Computed values

Ca2PdSn2 (space group P4/mbm, No. 127) was studied in DFT (r2SCAN), where its electrons per atom (filled shells, Pd 4d) equals 9.4, its band centre from the Fermi level (filled shells, Pd 4d) equals -2.93 eV, its electrons per atom (filled shells, Sn 5s) equals 1.6, its band centre from the Fermi level (filled shells, Sn 5s) equals -7.40 eV, its electrons per atom (filled shells, Sn 5p) equals 3.5 and its band centre from the Fermi level (filled shells, Sn 5p) equals -2.19 eV. InNb3O9 (space group P2_1, No. 4) was studied in DFT (r2SCAN), where its electrons per atom (filled shells, In 5s) equals 0.5, its band centre from the valence band top (filled shells, In 5s) equals -4.66 eV, its electrons per atom (filled shells, In 5p) equals 0.7, its band centre from the valence band top (filled shells, In 5p) equals -3.18 eV, its electrons per atom (filled shells, Nb 4d) equals 2.5 and its band centre from the valence band top (filled shells, Nb 4d) equals -3.32 eV. Within DFT (r2SCAN), La3RhGa3Si2 (space group P-62m) is found to have a field gradient Vzz (La) of -4.68 ×10²¹ V/m², a field gradient's asymmetry (La) of 0.82, a quadrupole coupling size (La) of 23.3 MHz, a highest NQR line (La) of 4.63 MHz, a field gradient Vzz (Rh) of 2.64 ×10²¹ V/m² and a field gradient's asymmetry (Rh) of 0.00. Within DFT (r2SCAN), Ta2GaC (space group R-3m) is found to have a mean interband ε2 from 800 to 2500 nm of 36. Within DFT (r2SCAN), Ba3Ag2Ga4 (space group C2/m, No. 12) is found to have a magnetic moment of 0.00 μB/atom. Within DFT (r2SCAN), Na2EuIO6 (space group P2_1/c, No. 14) is found to have an electron mass (along b) of 7.1 m_e, an electron mass (at 5° from a) of 12 m_e and an electron mass (at 5° from the normal to the ab plane) of 45 m_e. Na5Nd4Ge4O16F (space group I-4, No. 82) was studied in DFT (r2SCAN), where its hole mass (along c) equals 4.6 m_e. Within DFT (r2SCAN), ScMg4 (space group I4/mmm, No. 139) is found to have a width of hyperbolic range of 0.00 eV and a mean interband ε2 from 800 to 2500 nm of 45. Within DFT (r2SCAN), LiPr2RuO6 (space group P21/c) is found to have an electron density of states mass of 3.7 m_e, an effective density of conduction states at 300 K of 1.8e+20 per cm³, a distance to the next conduction band of its spin of 0.10 eV, a hole mass of 3.6 m_e, a hole density of states mass of 3.9 m_e and an effective density of valence states at 300 K of 1.9e+20 per cm³. RbCuMnSe2 (space group I-4m2, No. 119) was studied in r2SCAN shifted to the HSE06 gap, where its refractive index at 589 nm (across c) equals 2.65 and its refractive index at 589 nm (along c) equals 2.43. Tl3Sc3HfS8 (space group R-3m) was studied in DFT (r2SCAN), where its calculated least direct gap with spin-orbit coupling equals 1.09 eV. ScSnTe (space group P4/nmm, No. 129) was studied in r2SCAN+rVV10, where its unscreened plasma energy of free electrons equals 4.81 eV, its least unscreened plasma energy over polarisations equals 2.42 eV, its lowest plasmon equals 16.01 eV, its sunlight absorbed by an opaque piece equals 47 %, its daylight through a 10 nm film equals 27 % and its width of hyperbolic range equals 0.29 eV.